DFT results

| Compound | Space group | System | Theory | ħω_min of the three Cl normal modes (frozen host) [meV] | Energy quantum of the second-highest of the three localised chlorine vibrations with the host held fixed [meV] | Energy of the highest of the three local vibrational modes of Cl in a frozen host lattice [meV] |
|---|---|---|---|---|---|---|
| NiSi (nickel monosilicide) | Pnma | interstitial Cl diffusion, at rest Cl takes a site of Si and pushes that atom out, at the highest saddle for diffusion within the (001) plane, Cl next to 6 Ni and 2 Si, host Si displaced off the lattice sites | r²SCAN | 20 | 28 | 36 |